Simulation summary

the reaction Ni(Me-amd)2* → Ni(Me-amd)* + Me-amd* on Al/Ni-terminated NiAl(110) precovered with 5.5 C2H5 per nm², 1.64 nm² cell, Me-amd: N,N'-dimethylacetamidinate / harmonic transition-state theory on optB88-vdW//rev-vdW-DF2 (remark: the same calculation in rev-vdW-DF2 missed its lab check on clean surfaces' barriers; the barrier may be far too high, as the path may not begin at the reactant's lowest pose; counts from the reactant's rearranged layer; the top may be too high, as its layer is in a higher form than the reactant's; the search may have missed a lower arrangement of the layer; the barrier may be far too high, as the top wasn't joined to the reactant; getting through the layer probably has a higher barrier; no saddle, as the path falls straight to the products; may be too fast, as any rise to the separated fragments isn't counted) / log10(reaction probability per collision from the gas) at 300 °C, site blocking by the layer ignored -12.3
CH3CH2OH* → CH3CH2O* + H* on Ir(111) already carrying 7.8 × 10¹⁴ CO/cm², cell cross-section 1.03 nm^2 / harmonic transition-state theory on optB88-vdW//rev-vdW-DF2 (remark: the same calculation in rev-vdW-DF2 missed its lab check on clean surfaces' barriers; the layer rearranges into a higher form than its reference, and a lower one may exist; any barrier to entering the layer is left out) / log10(reaction probability per collision from the gas) at 300 °C, site blocking by the layer ignored -5.0